First-principles data

We ran perturbation theory (r2SCAN) on RbGe (rubidium germanide) [I4$_1$/acd, no. 142] and found that its clamped-ion permittivity ε$_∞$ used for AMSET transport calculations is 6.4.

When Ga2SiSe [I-42d] is calculated with perturbation theory (r2SCAN), the clamped-ion permittivity ε$_∞$ used for AMSET transport calculations is 11.1.

When AgGaGeS$_4$ (AGGS) [P1, no. 1] is calculated with perturbation theory (r2SCAN), the clamped-ion permittivity ε$_∞$ used for AMSET transport calculations is 5.5.

When ZrGeO$_3$ [R-3, no. 148] is calculated with perturbation theory (r2SCAN+U), the clamped-ion permittivity ε$_∞$ used for AMSET transport calculations is 4.6.